According to GAM, TaNbAs4 (Cm) (-3% [001] uniaxial strain) has a mean atomic volume of 17.6 Å³/atom. At the SevenNet-0 (machine-learned potential) level, Ba2ZrSnO6 (Fm-3m) shows a mean atomic volume of 15.0 Å³/atom. At the MACE-MPA-0 (machine-learned potential) level, Mg2YIn5O2 (I4/mmm) shows a Θ_D (elastic) of 162.5 K. According to r²SCAN, Ba2MgS2I2 (I4/mmm) has a softest optical mode frequency at q = 0 (negative if unstable) of 54.00 1/cm, a lattice thermal conductivity (κ_xx + κ_yy + κ_zz)/3 at room temperature of 1.461 W/(m·K), a basal-plane (⊥ c) lattice thermal conductivity at room temperature of 1.888 W/(m·K) and a mean κ_lat of the monoisotopic crystal at room temperature of 1.475 W/(m·K). According to rSCAN, PtIr2Cu3 (P-6m2) has an average DOS within approximately ±0.2 eV of the Fermi level of 1.020 states/eV per atom. According to B3PW91, K2HfTeO6 (Fm-3m) (-1.2% [001] uniaxial strain) has a computed E_gap of 4.56 eV. According to r²SCAN, CuSi (Immm) (external pressure of 5 GPa) has a mean atomic volume of 13.3 Å³/atom. According to PET-MAD-S 1.6 (machine-learned potential), Mg2La2Au2Si3Ge (C2) has a Hill-averaged shear modulus G_H of 46.07 GPa, an isotropic Young's modulus in the Voigt–Reuss–Hill (VRH) scheme of 116.4 GPa, a polycrystalline Poisson's ratio ν (Hill average) of 0.263, a v_L (polycrystal) of 4.470 km s⁻¹, an aggregate shear-wave velocity V_S of 2.534 km s⁻¹ and a Θ_D (elastic) of 307.5 K. At the rVV10 level, HfTiS4 (C2/c) shows a compression modulus of 41 GPa. At the r²SCAN level, Mg3Ir2ZnSi2 (P3m1) shows an a of 4.133 Å, a lattice parameter c of 8.670 Å, a calculated density of 7.494 g/cm³ and an avg. NN distance r_NN of 2.569 Å. At the HSE level, Sn2PbSTe2 (Cm) shows a computed E_gap of 0.22 eV. According to rVV10, HfMoS3Te (P3m1) has an average DOS within approximately ±0.2 eV of the Fermi level of 0.650 states/eV per atom, a Hill-averaged shear modulus G_H of 12.73 GPa, an isotropic Young's modulus in the Voigt–Reuss–Hill (VRH) scheme of 34.71 GPa, a c11 of 86.22 GPa, a c12 of 60.99 GPa and a c13 of 15.00 GPa.